G0W0 from r2SCAN gives ScAlO3 perovskite (space group No. 62) (gap: G0W0, wavelength: 193, thickness: 500) a calculated G0W0 band gap to which the spectrum is shifted of 7.66 eV.